Sr2SmNbO6 (P21/c): calculated and measured properties

Static dielectric constant. Calculations give 34.5 with r2SCAN meta-GGA. In the lab it is 31.8 (ceramic, at 8.1 GHz).